First-principles data

Q: What does r²SCAN+rVV10 give for a surface Ta atom (bonded to H and 10 Ta, and to N of the adsorbate; 0.1 Å above the adsorbate-free surface's top heavy atom) beside the adsorbed product of the step N2H4 → NHNH2* + H* (N2H4 dissociates at a bond to H) on bare Ta(110) surface (coverage 0.81 per nm²) (remark: the product may have lower forms)?
A: The Ta–H bond length is 2.01 Å, the smallest bond length d(Ta–Ta) is 2.82 Å, the longest Ta–Ta bond length is 3.45 Å and the Ta–N bond length to the adsorbate is 2.22 Å.